Simulation summary

Within PBEsol, the band of the wag of SH2 bonded to Zn (mixed with the rock of SH2 bonded to Zn; the higher in wavenumber of 2 such; 2 modes per cell) at the reacting site before the step S-H* + MoO2Cl2 → S-MoO2Cl* + HCl on H2S-covered zinc-blende ZnS(110) (one molecule per topmost Zn, degree of dissociation into SH and H equal to 1/3) (supercell cross-section 1.2 nm²) is found to have a harmonic band position averaged over modes with intensities as weights of 665 1/cm.

Within r2SCAN+rVV10//rev-vdW-DF2, the reaction Ni(acac)2(g) + 5 AlH(CH3)2(g) → NiAl3(s) + 2 Al(acac)(CH3)2(g) + 5/2 H2(g) + 6 CH3(g) (acac: acetylacetonate) (remark: this method missed its lab check, putting depositions too far uphill) is found to have a ΔE_elec of reaction of 0.99 eV, a reaction free energy ΔG(T = 200 °C, pi = 1 bar for each gas) of -1.52 eV, a reaction free energy ΔG(T = 300 °C, pi = 1 bar for each gas) of -1.97 eV and a reaction free energy ΔG(T = 400 °C, pi = 1 bar for each gas) of -2.41 eV.

A defect pair of Zn replacing Ga and the H interstitial (Zn_Ga–H_i) in zinc-blende GaP (lowest-energy structure taken separately for each charge) was studied in DD-r2SCAN (remark: the pair may not be bound; not checked against measurements), where its lowest principal value of the force dipole tensor at defect charge q = -2, Fermi level at the top of the valence band (positive when it dilates the crystal) equals 0.4 eV, its median eigenvalue of Pij for q = -2 and EF = Ev (positive = lattice expansion) equals 2.3 eV and its largest principal value of the elastic dipole tensor in charge state -2 with the Fermi level at the VBM (positive for lattice expansion) equals 2.5 eV.

the reaction CoH(PF3)4* → CoH(PF3)3* + PF3* on Co/Si-terminated CoSi(100) precovered with 2.6 PF3 per nm² (1.56 nm² cell) was studied in optB88-vdW//rev-vdW-DF2 (remark: the same calculation in rev-vdW-DF2 missed its lab check on clean surfaces' barriers; an earlier saddle may be higher), where its energy barrier for the surface reaction from the adsorbed initial state equals 0.03 eV.